| crystal | symmetry | case | functional | remark | substitution energy [eV] |
|---|---|---|---|---|---|
| tetragonal BaMoO4 | - | tungsten substituting for molybdenum, 1 in 4 | vdW-DF3-opt1 | - | -0.7 |
| tetragonal Y4AsSe3 | I4/mmm, tetragonal | zirconium substituting for yttrium (next to 2 As and 4 Se), 1 in 16 | TM | doubtful: it includes the strain energy of another functional's geometry | 1.6 |
| monoclinic MgY3Cu8 | Cm, monoclinic | palladium substituting for copper (site 3 of 4), 1 in 24 | DFT-PBEsol | - | -1.1 |
| stannite-type Cu2ZnGeTe4 | - | platinum substituting for copper, 1 in 10 | MS-B86bl | doubtful: it includes the strain energy of another functional's geometry | 0.4 |
| monoclinic Cd2Zn4S5Se | Pm, monoclinic | gallium substituting for cadmium (next to 3 S and 1 Se), 1 in 4 | DFT-PBEsol | - | 0.9 |
| rhombohedral Al4C3 | R-3m, rhombohedral | bismuth substituting for aluminum (site 1 of 2), 1 in 28 | DFT-PBEsol | - | 6.5 |
| monoclinic Nb2Te | C2/m, monoclinic | sulfur substituting for tellurium (site 2 of 2), 1 in 12 | DFT-r2SCAN | - | -1.2 |
| rhombohedral HfNb3O6 | R-3, rhombohedral | selenium substituting for oxygen (3-fold site), 1 in 24 | SevenNet-0+D3(BJ) (machine-learned potential) | - | 4.1 |
| trigonal Y3Pd2Sn3 | P31m, trigonal | cobalt substituting for palladium, 1 in 6 | PET-OMat-S (machine-learned potential) | - | 1.5 |
| hexagonal ZnTe | P6_422, hexagonal | magnesium substituting for zinc, 1 in 12 | DFT-HSE06 | doubtful: it includes the strain energy of another functional's geometry | -0.9 |
| Ti3Ir4In | P4/mmm | Cd substituting for In, 1 in 4 | BLYP | doubtful: it includes the strain energy of another functional's geometry | 0.0 |
| triclinic Ca2Zn2Bi3 | P-1, triclinic | lead substituting for bismuth (next to 1 Bi, 6 Ca and 1 Zn), 1 in 12 | MACE-MPA-0 (machine-learned potential) | - | 0.5 |
| trigonal CdZn3S3Se | P3m1, trigonal | magnesium substituting for cadmium (next to 4 S), 1 in 8 | DFT-HSE06 | doubtful: it includes the strain energy of another functional's geometry | -1.7 |
| double perovskite Ba2YbNbO6 | - | nitrogen substituting for oxygen, 1 in 18 | SevenNet-l3i5 (machine-learned potential) | - | 4.5 |
| tolovkite (IrSbS) | P2_13, cubic | bromine substituting for sulfur, 1 in 8 | r²SCAN+D3(BJ)-ATM | - | 2.2 |
| stannite Cu2ZnSnS4 | - | phosphorus substituting for tin, 1 in 4 | MS0 | doubtful: it includes the strain energy of another functional's geometry | 2.1 |
| tetragonal RbCuC2 | P4_2/mmc, tetragonal | potassium substituting for rubidium, 1 in 8 | DFT-PBEsol | - | 0.0 |
| orthorhombic CaTi2O4 | Cmcm, orthorhombic | lutetium substituting for calcium, 1 in 6 | DFT-PBEsol | - | 0.2 |
| InGa2N3 | Pmn21 | Pb substituting for In, 1 in 4 | DFT-PBEsol | - | 2.1 |
| Sc4STe5 | P-1 | Se substituting for Te (site 1 of 3), 1 in 15 | PET-OMat-S (machine-learned potential) | - | -0.6 |
| beta-MoSi2 | P6_222, hexagonal | tin substituting for silicon, 1 in 18 | DFT-HSE06 | doubtful: it includes the strain energy of another functional's geometry | 2.2 |
| orthorhombic CaScAsO | Pmma, orthorhombic | sulfur substituting for oxygen, 1 in 8 | AM05 | doubtful: it includes the strain energy of another functional's geometry | 3.6 |
| NbSn3S8 | - | antimony substituting for niobium in a sheet, 1 in 4 | rev-vdW-DF2 | doubtful: it includes the strain energy of another functional's geometry | 2.3 |
| rhombohedral CaCu3Se3 | R-3, rhombohedral | scandium substituting for calcium, 1 in 4 | DFT-r2SCAN | - | -0.2 |